Task: estimate the DFT-PBE result for trigonal Al2Ru3Si [P-3m1, #164] (remark: doubtful: it includes the strain energy of another functional's geometry).
Answer: mixing energy relative to RuAl and RuSi in the Pm-3m structure -53.34 meV/atom